{"compound": "bare Ag(111) surface", "system": "ordered monolayer of the phosphonic acid C12H11O3P (R-PO(OH)2 → RPO3H* + ½ H2, R = biphenyl-4-yl), 4.63 molecules per nm², 2 per cell", "method": "optB88-vdW on rev-vdW-DF2 geometries", "remark": "not checked against measurements; noisy by about 0.05 eV", "surface work function prior to functionalisation [eV]": 4.79}
{"compound": "bare Au(111) surface", "system": "ordered monolayer of the phosphonic acid C12H11O3P (R-PO(OH)2 → RPO3H* + ½ H2, R = biphenyl-4-yl), 3.92 molecules per nm², 2 per cell", "method": "optB88-vdW on rev-vdW-DF2 geometries", "remark": "not checked against measurements; noisy by about 0.05 eV; without the herringbone reconstruction", "surface work function prior to functionalisation [eV]": 5.51}